- TaSiC2 [Pmm2, orthorhombic]: MS2 volume per atom 11.4 Å^3/atom
- Na2GeSSe2 [Cmc21]: r2SCAN+rVV10 harmonic mean of the directional hole effective masses 1.128 m_0
- VBBiO [P4/nmm]: MS2 magnetic moment per atom 0.47 μ_B/atom
- PbTiGeO5 [C2/c, monoclinic], P = 8 GPa: DFT (r2SCAN) volume per atom 12.3 Å^3/atom
- Sn6SSe4Te [P3m1, trigonal]: DFT (r2SCAN) volume per atom 28.1 Å^3/atom
- Ca2ZnSb2 [C2/m, monoclinic]: hybrid DFT (HSE06) theoretical minimum direct band gap 0.293 eV
- SnAl2O4 [Cmcm]: GW (G0W0 from r2SCAN) theoretical minimum direct band gap 3.220 eV
- SnGeO3 [P-31m]: r2SCAN+rVV10 (remark: doubtful) harmonic mean of the directional hole effective masses 3.342 m_0
- Be4ZnTe5 [I-4m2, tetragonal]: mBJ harmonic mean of the directional hole effective masses 0.375 m_0, median optical transition energy E_med 5.612 eV
- Sr2Zr3O8 [C2/m, monoclinic]: DFT (PBEsol) theoretical minimum direct band gap 4.080 eV
- ordered Mn8Sn0.5Ge0.5 [C2/m, monoclinic], +1.2% uniaxial deformation along [010]: hybrid DFT (HSE06) volume per atom 11.0 Å^3/atom
- Mo2Ru3Ni3 [P-6m2, hexagonal]: HSE12s density of electronic states g(E) within roughly 0.2 eV on either side of the Fermi level 0.459 states/eV per atom
- Mg2HgZn2S5 [I-4m2, tetragonal]: HSEsol theoretical minimum direct band gap 2.450 eV
- Ca3Ag2Ga [P4/mmm, tetragonal]: rMS-RPBEl volume per atom 26.1 Å^3/atom
- Co5Pd2 [Immm, orthorhombic], spin-polarized, FM: DFT (PBEsol) magnetic moment per atom 1.31 μ_B/atom
- ZrTi2Mo [P4/mmm, tetragonal]: PET-MAD-S 1.6 (machine-learned potential) bulk modulus B0 111 GPa
- Zr2VS2Se4 [P3m1, trigonal]: vdW-DF2 magnetic moment per atom 0.12 μ_B/atom
- MgLa2GeO6 [R-3, rhombohedral]: DFT (PBEsol) (remark: doubtful: the cell is unstable against strain in DFT) second-order elastic constant C11 247.2 GPa, second-order elastic constant C12 149.0 GPa, second-order elastic constant C13 93.05 GPa, second-order elastic constant C33 305.1 GPa, second-order elastic constant C44 35.34 GPa
- SrGeF [R-3m]: DFT (LDA) min. optical phonon freq. at Γ (imag. as negative) 93.84 cm-1
- CuCr2Te4 [Fd-3m], spins parallel: DFT (PBEsol) volume per atom 23.8 Å^3/atom
- BAl3AsSb3 [P3m1, trigonal]: hybrid DFT (HSE06) theoretical Eg 0.00 eV
- TiFe6Ge4Si2 [P6/mmm]: PBEsol+DMFT largest persistent d-electron local moment in the paramagnet 0.867 Bohr magnetons, largest equal-time local magnetic moment of any d shell 1.862 Bohr magnetons, quasi-particle mass in units of the bare band mass 2.140
- HfZrSi2O8 [P-42m]: SevenNet-l3i5 (machine-learned potential) volume per atom 10.5 Å^3/atom
- K3AlF6 [R-3, rhombohedral]: PBEsol+D3(BJ) enthalpy of formation -3.36 eV atom⁻¹; vs expt.: K3AlF6 (tetragonal, I41/a): formation enthalpy -3326.3 kJ/mol (298 K)